Compound & Space group & Case & Theory & Remark & Hole mass (harmonic mean over directions) [m_e] \\
\hline
Cl6K2S & Fm-3m & - & PBEsol+D3(BJ) & - & 1.494 \\
GeSbTe & Pnna & - & rev-vdW-DF2 & - & 0.377 \\
As2Se3 & P-3m1 & sheet, 2 layers & r2SCAN+D3(BJ) & - & 0.340 \\
Cs2AgAs & Cmcm & - & vdW-DF2 & - & 1.339 \\
BiK2Rb & P-6m2 & - & r2SCAN & doubtful & 1.553 \\
GaI5Na4 & C2/m & - & vdW-DF2 & - & 1.134 \\
moganite (O2Si) & - & - & r2SCAN & - & 2.940 \\
As5B4Ga & Imm2 & - & HSE06 & doubtful & 0.250 \\
Mo2SSe5W & Cm & freestanding sheet, 1-layer-thick film & r2SCAN+D3(BJ) & - & 0.538 \\
alpha-ClNZr & - & - & rVV10 & doubtful & 0.710 \\
At2Br & C2 & freestanding sheet, 1-layer-thick film & r2SCAN+D3(BJ) & - & 1.278 \\
AsP5 & Cm & - & r2SCAN-L & - & 0.436 \\